We ran ωB97X-D3(BJ) on gaseous SiH3(OCH2CF3)⁻ (doublet, anion of: (2,2,2-trifluoroethoxy)silane) (remark: the ion is at best metastable) and found that its maximum Hirshfeld spin population on a single terminal H atom bonded to the central Si is 0.13 and its Hirshfeld spin population on the 2,2,2-trifluoroethoxo ligand is 0.19.